Cu substituting for Al at the asymmetric 31° grain boundary (-5 -3 4)/(-3 2 1) in θ-CuAl2, energetically preferred among the arrangements tried, N_antisite/A = 1.81 nm⁻²
functional: PBEsol
remark: not checked against measurements
mean E_seg per antisite atom (vs. substitutional site in bulk CuAl2, negative = bound): -0.63 eV